First-principles data

r2SCAN+rVV10 predicts that SmTmO3 in Pnma (remark: 4f moments left out) has a net magnetic moment μ of 0.00 Bohr magnetons per atom. DFT (r2SCAN) gives Mg3Au2In in Pmc21 a net magnetic moment μ of 0.00 Bohr magnetons per atom. r2SCAN+rVV10 predicts that Sr4Cu3Si in P-6m2 has a net magnetic moment μ of 0.00 Bohr magnetons per atom. DFT (r2SCAN) predicts that Mn4FeGa in Amm2 (remark: the magnetic order is undecided) has a net magnetic moment μ of 0.00 Bohr magnetons per atom. r2SCANh gives BaErAgS3 in C2/m (remark: 4f moments left out) a net magnetic moment μ of 0.00 Bohr magnetons per atom. r2SCAN+U gives NaMn3(CO3)4 in P-1 (remark: the magnetic order is undecided) a net magnetic moment μ of 0.20 Bohr magnetons per atom. DFT (r2SCAN) gives Sn4TeS3 in Pm a net magnetic moment μ of 0.00 Bohr magnetons per atom. DFT (r2SCAN) gives TlHoTe4 in P4/nbm (remark: 4f moments left out) a net magnetic moment μ of 0.00 Bohr magnetons per atom. DFT (r2SCAN) predicts that Ca5Rh2 in C2/c has a net magnetic moment μ of 0.00 Bohr magnetons per atom. DFT (r2SCAN) gives V2Al in I4/mmm (remark: the magnetic order is undecided) a net magnetic moment μ of 0.00 Bohr magnetons per atom. hybrid DFT (HSE06) gives alpha-Zn3V2O8 a net magnetic moment μ of 0.00 Bohr magnetons per atom. r2SCAN+rVV10 gives BaSi7P10 in P1 a net magnetic moment μ of 0.00 Bohr magnetons per atom. rev-vdW-DF2 gives Nb5Se2 in I4/mmm a net magnetic moment μ of 0.00 Bohr magnetons per atom. HSE06+D3 gives PbTiO3 in R-3 a net magnetic moment μ of 0.00 Bohr magnetons per atom. hybrid DFT (HSE06) predicts that Ca2PtO4 in Cmmm has a net magnetic moment μ of 0.00 Bohr magnetons per atom. r2SCAN+rVV10 predicts that BaLaO in P4/nmm (remark: the magnetic order is undecided) has a net magnetic moment μ of 0.23 Bohr magnetons per atom.